Simulation summary

crystal, space group, case, method, remark, result
gallium nitride (GaN), P63mc, "N vacancy at the pure-edge threading dislocation with b = a, Burgers vector 1/3⟨11-20⟩, line along [0001], glide plane (1-100), core structure: 8 ring, one defect per 10.4 Å of line", HSE06 on r2SCAN geometries, not checked against measurements, "most stable charge state (at the core, Fermi level at mid-gap) 1 e; most stable charge state (in the bulk, Fermi level at mid-gap) 1 e; transition level above the bulk valence band (+1/-1, at the core) 1.81 eV; transition level above the bulk valence band (+3/+1, in the bulk) 0.42 eV; transition level above the bulk valence band (+1/0, in the bulk) 3.10 eV"
Mo atom inserted into amorphous Ga2O3, -, Fermi level at the middle of the band gap, DD-PBE0 on r2SCAN geometries, not checked against measurements; a learned potential made the glass; a higher charge may be more stable; charge or spin leaves the guest in some cells; an electronic state is unsure; this method may prefer other sites, most stable charge state 5 e
GaAs, F-43m, "Ni on Ga's site at the Ga core of the perfect 60° dislocation, Burgers vector 1/2⟨110⟩, line along ⟨110⟩, glide plane (111), core structure: glide set, with a 5/7 ring and a single period, one defect per 16.0 Å of line", HSE06 on r2SCAN geometries, not checked against measurements, "most stable charge state (at the core, Fermi level at mid-gap) -1 e; most stable charge state (in the bulk, Fermi level at mid-gap) -1 e; transition level above the bulk valence band (0/-1, in the bulk) 0.11 eV; transition level above the bulk valence band (-1/-2, in the bulk) 1.26 eV"
Si, Fd-3m, "Ir on Si's site at the perfect screw dislocation, Burgers vector 1/2⟨110⟩, line along ⟨110⟩, core structure: glide set, reconstructed with a double period, one defect per 15.4 Å of line", HSE06 on r2SCAN geometries, not checked against measurements, "most stable charge state (at the core, Fermi level at mid-gap) -1 e; most stable charge state (in the bulk, Fermi level at mid-gap) 1 e; transition level above the bulk valence band (0/-1, at the core) 0.27 eV; transition level above the bulk valence band (+1/0, in the bulk) 0.61 eV; transition level above the bulk valence band (0/-1, in the bulk) 0.93 eV"
Ag atom inserted into amorphous Si3N4, -, Fermi level at the middle of the band gap, HSE06 on r2SCAN geometries, not checked against measurements; a learned potential made the glass; the guest binds to a flaw of the glass in some cells, most stable charge state 1 e
an extra W atom in organosilicate glass (SiCOH) with one methyl group to three Si, -, Fermi level at mid-gap, r2SCAN+rVV10 on r2SCAN geometries, not checked against measurements; the glass is a bond-switching model; a higher charge may be more stable; no lower charge was tried, most stable charge state 0.00 e
cadmium telluride (CdTe), F-43m, "Na on Cd's site at the Te core of the Frank partial of interstitial type, b = 1/3⟨111⟩, line direction ⟨110⟩, stacking fault on (111), lowest-energy core structure found, one defect per 18.5 Å of dislocation line", HSE06 on r2SCAN geometries, not checked against measurements, "most stable charge state (at the core, Fermi level at mid-gap) -1 e; most stable charge state (in the bulk, Fermi level at mid-gap) -1 e"
Co atom inserted into amorphous Nb2O5, -, Fermi level at the middle of the band gap, HSE06 on r2SCAN geometries, not checked against measurements; a learned potential made the glass, most stable charge state 2 e
silicon carbide (SiC), P63mc, "Na interstitial at the Si-core 90° basal Shockley partial dislocation, 4H polytype, Burgers vector 1/3⟨1-100⟩, line along ⟨11-20⟩, glide plane (0001), core structure: glide set, with the single-period reconstruction, one defect per 12.3 Å of line", HSE06 on r2SCAN geometries, not checked against measurements, "most stable charge state (at the core, Fermi level at mid-gap) 1 e; most stable charge state (in the bulk, Fermi level at mid-gap) 1 e; transition level above the bulk valence band (+1/0, at the core) 2.53 eV"
Rh atom inserted into amorphous As2Se3, -, Fermi level at the middle of the band gap, DD-PBE0 on r2SCAN geometries, the same calculation in r2SCAN missed its lab check; a learned potential made the glass; no lower charge was tried; the guest binds to a flaw of the glass in some cells, most stable charge state -1 e
an extra Mg atom in amorphous Si4O5N2, -, Fermi level at mid-gap, DD-PBE0 on r2SCAN geometries, not checked against measurements; a learned potential made the glass; no lower charge was tried; this method may prefer other sites, most stable charge state 0.00 e
indium phosphide (InP), F-43m, "titanium on the indium sublattice at the P-core 30° Shockley partial dislocation, Burgers vector 1/6⟨112⟩, line along ⟨110⟩, glide plane (111), core structure: glide set, with its core atoms paired along the line, one defect per 16.7 Å of line", HSE06 on r2SCAN geometries, not checked against measurements, "most stable charge state (at the core, Fermi level at mid-gap) 0.00 e; most stable charge state (in the bulk, Fermi level at mid-gap) 0.00 e; transition level above the bulk valence band (0/-1, at the core) 1.16 eV; transition level above the bulk valence band (+1/0, in the bulk) 0.59 eV"
zinc oxide (ZnO), P63mc, "Cu_Zn at an (a+c)-type threading mixed dislocation, 1/3⟨11-23⟩ dislocation on (1-100), line parallel to [0001], energetically preferred core among those found, defect–defect distance along the line 10.4 Å", HSE06 on r2SCAN geometries, not checked against measurements, "most stable charge state (at the core, Fermi level at mid-gap) 0.00 e; most stable charge state (in the bulk, Fermi level at mid-gap) 0.00 e; transition level above the bulk valence band (+1/0, in the bulk) 0.07 eV"
Ru atom inserted into amorphous ZrSiO4, -, Fermi level at the middle of the band gap, r2SCAN+rVV10 on r2SCAN geometries, not checked against measurements; a learned potential made the glass, most stable charge state 1 e
Ca atom inserted into amorphous Al3O3N, -, Fermi level at the middle of the band gap, PBEsol on r2SCAN geometries, not checked against measurements; a learned potential made the glass, most stable charge state 2 e
gallium phosphide (GaP), F-43m, "vacant Ga site at the Ga-core 30° Shockley partial dislocation, Burgers vector 1/6⟨112⟩, line along ⟨110⟩, glide plane (111), core structure: glide set, with its core atoms paired along the line, one defect per 15.4 Å of line", HSE06 on r2SCAN geometries, not checked against measurements, "most stable charge state (at the core, Fermi level at mid-gap) -1 e; most stable charge state (in the bulk, Fermi level at mid-gap) -2 e; transition level above the bulk valence band (+3/+1, in the bulk) 0.37 eV; transition level above the bulk valence band (+1/-2, in the bulk) 1.01 eV; transition level above the bulk valence band (-2/-3, in the bulk) 1.12 eV"